DFT results

* amorphous 1:2:1 indium-gallium-zinc oxide, Ga atom (bonded to 4 O at 1.80 to 1.92 Å) (the lower in coupling of 2 such), defect-free, quenched sample 5: r²SCAN (remark: such values missed their lab check; a learned potential made the glass) ⁷¹Ga quadrupolar coupling constant C_Q -13.0 MHz, quadrupole asymmetry parameter η 0.45
* a-SiO2 (4.1 F/nm²), reacted Mo(NMe2)4 (inserted into a surface Si-O bond), coverage 0.69 per nm²: r2SCAN on r2SCAN+rVV10 geometries (remark: one small patch, and a learned potential made the glass; the surface is metastable, as it has a lower form; other products may be lower) vacuum level with the adsorbate relative to that of the adsorbate-free surface -0.68 eV
* cubic yttrium oxide in Ia-3, Hf–Si complex (Hf_Y–Si_Y), charge 0, C1 symmetry, local vibrational mode: the 2nd highest of 3, mainly a stretch of O-Si: r²SCAN (remark: its lab check passed, but had no case like this) ν_harm 754 cm^-1, harmonic LVM frequency ω with ³⁰Si instead of ²⁸Si as the defect Si atom 746 cm^-1, harmonic LVM frequency with one ¹⁶O located 1.70 Å from the defect Si replaced by ¹⁸O 733 cm^-1
* NbB2 in P6/mmm, Be migration by the vacancy mechanism, on Nb's site, paired with a vacancy of Nb: optB86b-vdW on r2SCAN geometries (remark: not checked against measurements; activation energies built on it missed their lab check) migration barrier within the (001) plane 5.18 eV, upper bound on the barrier to 3D long-range migration, Em 7.18 eV, highest transition-state energy among the impurity hops, referenced to the ground-state impurity–vacancy complex 5.18 eV
* surface reaction Mo(NH3)Br(ads) → MoBr(ads) + NH3(ads) on Mo/N-terminated β-Mo2N(001): r2SCAN+rVV10//rev-vdW-DF2 (remark: this method puts whole depositions too far uphill; the program warned about an electronic state) reaction energy with each species adsorbed separately 0.06 eV
* AlH(CH3)2* dissociation to Al(CH3)2* + H* on the (110) face of Al-terminated Al3Ti carrying 3.6 N(CH3)2 per nm², 1.4 nm² cell: RPBE//rev-vdW-DF2 (remark: this method puts whole depositions too far uphill; the layer rearranges into a higher form than its reference, and a lower one may exist; an adsorbed state may be short-lived; it may split as it lands) reaction energy with each species adsorbed separately -0.07 eV
* gallium at the (10-11)[1-210] symmetric tilt grain boundary in hcp ruthenium, one solute atom per 0.66 nm²: r²SCAN (remark: this method missed its lab check) E_seg at the most favorable segregation site, relative to a substitutional site in bulk Ru (negative if bound) -0.59 eV
* amorphous indium zinc oxide with an atomic In:Zn ratio of 1:1, O atom (bonded to 3 In and 1 Zn; 3.37 Å from the defect) at interstitial H (charge -1; as a hydroxyl; nearest metals In at 2.6 Å, In at 2.7 Å, In at 3.2 Å, In at 3.2 Å and In at 3.4 Å): r²SCAN (remark: not checked against measurements; a learned potential made the glass; it may ionize in a larger cell; metals trap two of the electrons, and in HSE06 such forms are almost never as stable as charge +1; without the cell's charged background, about 0.2 eV higher per unit of positive charge; with the core hole its sign may differ) initial-state chemical shift of the O 1s binding energy from its mean in the defect-free film 0.53 eV, defect-induced initial-state shift in the O 1s binding energy of the same atom 0.10 eV